- TiNbIr₂ [P4/mmm]: r2SCAN net moment 0.00 μB per atom
- Ta₃MnFe₈ [R3m]: r2SCAN net moment 1.64 μB per atom
- Ce₂Cu₂As₃O [P4/nmm]: r2SCAN (remark: the magnetic order is undecided) net moment 0.04 μB per atom
- SrNi₂P₂ [I4/mmm]: r²SCAN+rVV10 net moment 0.00 μB per atom
- BiInSeS2 [P21/m]: HSE06 net moment 0.00 μB per atom
- Ba₈PbW₁₆O₅₁(TeO₃)₇ [Cm]: r2SCAN net moment 0.00 μB per atom
- HoGeSi [Cmcm]: r2SCAN (remark: 4f moments left out) net moment 0.00 μB per atom
- Ba4In2Te2S5 [P4/mbm]: r²SCAN+rVV10 net moment 0.00 μB per atom
- PuPt₅ [P6/mmm]: r2SCAN net moment 0.00 μB per atom
- Li₂HgSnSe₄ [Pc]: r²SCAN+rVV10 net moment 0.00 μB per atom
- LaSbS3 [P21/c]: r2SCAN net moment 0.00 μB per atom
- RuCuBe₂ [P4/mmm]: r2SCAN net moment 0.00 μB per atom
- Si2Te [Cmcm]: vdW-DF-cx net moment 0.00 μB per atom
- Y₂TeS₂ [Immm]: r²SCAN+rVV10 net moment 0.00 μB per atom
- Ba₂Rh₃ [P3̄m1]: r2SCAN net moment 0.37 μB per atom
- Pd₃S₄ [Fd3̄m]: r2SCAN net moment 0.00 μB per atom